formula & symmetry & case & functional & remark & result \\
\hline
monoclinic HfO$_2$ & - & C in an interstitial position (C$_\text{i}$), charge +3, spin 1/2, about C1 symmetry, nucleus: O with 1 C at 1.39 Å and 3 Hf at 2.24 to 2.30 Å, 1.39 Å from the atom with the most spin & r2SCAN on HSE06 geometries & this charge is never the stable one; in a test radical the isotropic part was over 25% off the all-electron value & isotropic ¹⁷O hyperfine constant A$_{iso}$ -29.4 MHz; ¹⁷O anisotropic HFCC A$_{aniso}$ (A∥ = A$_{iso}$ + 2A_aniso) -13.4 MHz \\
α-quartz SiO2 & P3221 & P on O's site, charge +1, spin 1, about C1 symmetry, nucleus: O with 2 Si at 1.59 to 1.62 Å, 3.09 Å from the atom with the most spin & DD-PBE0 on HSE06 geometries & the ground state is unsure & isotropic ¹⁷O hyperfine constant A$_{iso}$ -3.90 MHz; ¹⁷O anisotropic HFCC A$_{aniso}$ (A∥ = A$_{iso}$ + 2A_aniso) -2.63 MHz; C$_Q$(¹⁷O) -5.47 MHz; Voronoi atomic spin population ρ 0.033 electrons \\